DFT results

PET-MAD-S 1.6 (machine-learned potential) run on YGaAl4N6 (Cm), Ge substituting for Al (site 2 of 4), 1 in 8 finished: substitution energy = 2.86 eV
PBEsol+D3 run on Al2AsSb (R3m), Sn substituting for Al (next to 3 As and 1 Sb), 1 in 14 (remark: doubtful: it includes the strain energy of another functional's geometry) finished: substitution energy = 0.93 eV
PBE run on KNa2AsO4 (I-42m), Si substituting for As, 1 in 4 (remark: doubtful: it includes the strain energy of another functional's geometry) finished: substitution energy = -2.03 eV
MACE-MPA-0 (machine-learned potential) run on proustite (silver thioarsenite), Si incorporated on the As sublattice (Si_As), 1 of 4 replaced finished: substitution energy = -0.17 eV
SevenNet-0 (machine-learned potential) run on monoclinic ordered Sn0.75Ge0.25O2 (P2, #3), In incorporated on the Sn sublattice (In_Sn) (site 1 of 3), 1 of 6 replaced finished: substitution energy = 1.36 eV
PBEsol run on Hg2STe (P3m1), Cd substituting for Hg (next to 1 S and 3 Te), 1 in 18 finished: substitution energy = -0.57 eV
r2SCAN run on Zr2Ta5C7 (C2/m), P substituting for C (site 3 of 4), 1 in 21 finished: substitution energy = 1.55 eV
r2SCAN run on rhombohedral ordered ZnS0.5Se0.5 (R3m, #160), Cl incorporated on the S sublattice (Cl_S) (site 2 of 2), 1 of 8 replaced finished: substitution energy = 1.85 eV
PBEsol run on eta2-CuAl (C2/m, #12), In incorporated on the Al sublattice (In_Al) (next to 6 Al and 6 Cu), 1 of 15 replaced finished: substitution energy = 0.94 eV
PBE run on cubic NbTl3Se4 (I-43m, #217), Ti incorporated on the Nb sublattice (Ti_Nb), 1 of 4 replaced finished: substitution energy = 0.41 eV
PET-OMat-S (machine-learned potential) run on SiC (P3m1), B substituting for C (site 3 of 5), 1 in 20 finished: substitution energy = 2.06 eV
revTPSS run on rock-salt titanium carbide (Fm-3m, #225), Mo incorporated on the Ti sublattice (Mo_Ti), 1 of 16 replaced (remark: doubtful: it includes the strain energy of another functional's geometry) finished: substitution energy = 1.31 eV